Calculated properties

low quartz (silicon(IV) oxide), complex of the silicon vacancy and hydrogen at an interstitial site, charge -1 | DFT (r2SCAN) | Bader charge of one Si atom 3.1 Å from the defect center: 3.21 e | Bader charge of one O atom 3.3 Å from the defect center: -1.61 e | O Bader charge (mean of 3 atoms, 3.4 Å from defect centre): -1.61 e | O Bader charge (mean of 2 atoms, 3.6 Å from defect centre): -1.62 e | O Bader charge (mean of 2 atoms, 3.7 Å from defect centre): -1.62 e | Bader charge of one O atom 3.8 Å from the defect center: -1.62 e